Simulation summary

Task: estimate the DFT-PBE result for CsRbCd2F6 [Fm-3m, #225] (-1% axial strain in the [111] direction) (remark: doubtful).
Answer: hole mass (harmonic mean over directions) 1.012 m_e